[r2SCAN] LaB2C2 (space group P4/mbm), neutral C vacancy, C-rich: energy of formation = 3.0 eV
[r2SCAN+rVV10] AgZn2InTe4 (silver zinc indium telluride) (space group No. 121), neutral point defect Va_Zn, in the zinc-rich limit: energy of formation = 2.1 eV
[HSE06] ZnO (zinc oxide), zinc-vacancy-assisted migration of zinc-site aluminum, charge state -1 (remark: this method missed its lab check): E_mig (within the (0 0 1) plane) = 1.90 eV
[r2SCAN] W2NiP3 (space group C2/m), (100) surface, ending in half a plane of P over 2 Ni and, on the other side, ending in half a plane of P over P and W2P: average surface energy = 1.52 J m-2, tensile surface stress averaged over both faces and all in-plane directions = 2.3 N/m
[HSE06] α-Al2O3 (space group R-3c), Ca on Al's site next to Ca on Al's site: net magnetic moment of the defect with charge 0 = 0 Bohr magnetons, net magnetic moment of the defect with charge -1 = 1 Bohr magnetons, net magnetic moment of the defect with charge -2 = 0 Bohr magnetons
[r2SCAN+rVV10] LaPdSb2 (lanthanum palladium antimonide) (space group No. 129), (001) surface plane, outermost layer a half layer of Sb, subsurface La: directionally averaged tensile surface stress = 0.2 N/m
[r2SCAN+rVV10] AgMg2InSe4 (silver magnesium indium selenide) (space group No. 8), electron trapped by its own lattice distortion (remark: no self-trapped carrier was found): energy gain upon self-trapping = 0.00 eV
[r2SCAN+U] Y2V2O7 (yttrium vanadium oxide) (space group No. 2), (010) surface plane, outermost layer O, subsurface O and YV, from the bulk band edges: E_vac − E_VBM = 3.9 eV
[HSE06] Ca2Ge7O16 (space group P-4b2), interstitial Ge (remark: further charges may be stable): (+2/+4) charge transition level above the VBM = 2.01 eV, (+2/+4) charge transition level below the CBM = 3.09 eV, (0/+2) charge transition level above the VBM = 3.70 eV, (0/+2) charge transition level below the CBM = 1.41 eV
[r2SCAN+rVV10] Mg2GeSe4 (space group No. 121): formation energy relative to the convex hull = 88 meV/atom, cohesive energy of the solid = 3.55 eV atom⁻¹, volumetric mass density = 3.95 g/cm^3
[r2SCAN with HSE06 band edges] Ni2Sc2O7 (nickel scandium oxide) (space group No. 227), point defect Mg_Sc: unpaired electron number in the q = 0 state = 1, unpaired electron number in the q = -1 state = 0.00
[r2SCAN] Zn2SnO4 (zinc tin oxide) (space group No. 65), (310) surface plane, outermost layer a half layer of O, subsurface Zn, a half layer of O and Sn: offset of occupied surface levels above the VB edge = 0.75 eV, directionally averaged tensile surface stress = -0.5 N/m
[r2SCAN+rVV10 with HSE06 band edges] NbSeCl3 (space group No. 13), point defect S_Cl, at (x, y, z) = (0.25, 0.05, 0.8), Wyckoff 4g: unpaired electron number in the q = 0 state = 1, unpaired electron number in the q = -1 state = 0.00
[r2SCAN] Sr2B2O5 (space group P21/c), (100) surface, ending in O over Sr and O: offset of occupied surface levels above the VB edge = 0.13 eV, directionally averaged tensile surface stress = -0.6 N/m
[r2SCAN with HSE06 band edges] Pb2(BO3)Br (space group No. 150), point defect Se_Br: E_ZPL (electron capture, initial charge 0) = 2.95 eV, lattice relaxation energy for electron capture by the 0 charge state = 0.68 eV, mean phonon energy ħω for electron capture at q = 0 = 44 meV, classical nonradiative multiphonon (NMP) barrier for electron capture in charge state 0 = 1.88 eV, free-to-bound emission peak (radiative electron capture, initial q = 0) = 2.26 eV, emission FWHM at room temperature for electron capture in charge state 0 = 0.49 eV
[r2SCAN] Zr-W compound ZrW2 (space group No. 227), (110) surface plane, outermost layer a half layer of W, subsurface ZrW: vertical relaxation of surface tungsten (negative towards the centre of the slab) = -0.24 Å
[r2SCAN+rVV10] TlSmSe2 (thallium samarium selenide) (space group No. 166), (10-14) surface plane, outermost layer Se, subsurface TlSm, from the bulk band edges (remark: 4f levels left out): E_vac − E_VBM = 4.2 eV
[r2SCAN with HSE06 band edges] Ca9CdO10 (calcium cadmium oxide) (space group No. 12), point defect H_i, growth conditions giving the lowest defect formation energy: formation energy (charge +1, Fermi level at VBM) = -1.21 eV, formation energy (charge 0, Fermi level at VBM) = 2.69 eV, formation energy (charge -1, Fermi level at VBM) = 6.11 eV
[r2SCAN] YCo3P2 (yttrium cobalt phosphide) (space group No. 59), (001) surface plane, outermost layer Y, subsurface 2 Co: work function φ = 3.1 eV
[r2SCAN] Na3Th(PO4)(P2O7) (space group P-1), (001) surface, ending in half a plane of O over Na: vertical relaxation of surface oxygen (negative towards the centre of the slab) = -0.13 Å
[r2SCAN+rVV10] Cu(H2PO2)2 (space group No. 14): calculated monolayer band gap = 1.88 eV
[r2SCAN+U] SrCaMn2O6 (strontium calcium manganese oxide) (space group No. 26), (010) surface plane, outermost layer 2 O, subsurface O: offset of occupied surface levels above the VB edge = 0.24 eV, directionally averaged tensile surface stress = 0.2 N/m
[r2SCAN with HSE06 band edges] SrMg3SiN4 (space group No. 88), point defect O_N, 16f (0.09, 0.09, 0.95), growth conditions giving the lowest defect formation energy: formation energy (charge +1, Fermi level at VBM) = -1.62 eV
[HSE06] TcSbO2F8 (space group P21/c), (10-1) surface, ending in 2 F over F, from the bulk band edges: E_vac − E_VBM = 11.5 eV